Simulation summary

regular Hf atom (as a self-trapping site) near the interface of amorphous HfO2 on amorphous SiO2, 1.7 Å into the amorphous HfO2 from interface 1, at a site bonded to 6 O by HISS (remark: one site in one model; shallow levels aren't counted) => lowest-formation-energy charge state with the Fermi level at the valence band edge of amorphous HfO2 0.00 e, stable charge state at the CBM of amorphous HfO2 -2 e